Computed values

Q: What does r2SCAN meta-GGA give for the (10-13) face of trigonal GeSb4Te7?
A: The surface energy is 0.24 J m⁻².

Q: What does r2SCAN meta-GGA give for the (001) face of Th2SnN2 (thorium tin nitride) (space group I4/mmm)?
A: The surface energy is 0.89 J m⁻².

Q: What does r2SCAN+rVV10 give for the (211) surface of S2O5F2 (space group P-421c)?
A: The surface energy is 0.13 J m⁻².

Q: What does r2SCAN+rVV10 give for the (101) face of As2OSr4 (space group I4/mmm)?
A: The surface energy is 0.78 J m⁻².